First-principles data

monoclinic YScAg4 [C2/m]
functional: DFT-LDA
mean atomic volume: 19 Å3/atom

tetragonal Sc2B3N5 [I-4m2], under 2 GPa
functional: r²SCAN
calculated Eg^dir: 0.407 eV

orthorhombic Eu2Pd3 [Immm]
functional: MACE-MPA-0 (machine-learned potential)
minimum optical phonon frequency ω_min at the Γ point (imaginary modes negative): 56.82 cm⁻¹

TaRu [P4/nmm]
functional: r²SCAN
electron-phonon resistivity at 300 K: 31 μΩ-cm

monoclinic MoP2 (molybdenum diphosphide) [C2/m]
functional: r²SCAN
mean atomic volume: 15 Å3/atom

monoclinic CaMn2Bi2 [P21/m]
functional: HSE
remark: not the ground state; doubtful: it relaxed to a cell whose proportions differ from the given one's by over 8%
heat of formation: -0.4 eV per atom

hexagonal TaSnSe2 [P-6m2], -2.25% strain along [1-100], no Poisson relaxation
functional: r²SCAN
density of states within about 0.2 eV of the Fermi energy: 0.377 states/eV per atom
average Fermi velocity: 5.531 10⁵ m/s
E(ε) − E(0): 5.200 meV per atom
longitudinal stress in uniaxial tension (+) or compression (−): -3.304 GPa

WPd2Ag [P4/mmm], +0.75% biaxial strain in the (001) plane
functional: TPSS
density of states within about 0.2 eV of the Fermi energy: 0.463 states/eV per atom
average Fermi velocity: 5.573 10⁵ m/s

tetragonal Mg4CuAl [I422]
functional: PET-OMat-S (machine-learned potential)
minimum optical phonon frequency ω_min at the Γ point (imaginary modes negative): 106.9 cm⁻¹

rhombohedral Y2Ga2Se [R-3m]
functional: r²SCAN
bulk resistivity × MFP, c direction: 28.71 10⁻¹⁶ Ω m²

trigonal NaInSnF6 [P312], (0001) biaxial strain, ε∥ = +1%, ε⊥ = 0
functional: r²SCAN
calculated Eg^dir: 3.630 eV

monoclinic Ge5C3 [Cm]
functional: GGA-PBEsol
mean atomic volume: 14 Å3/atom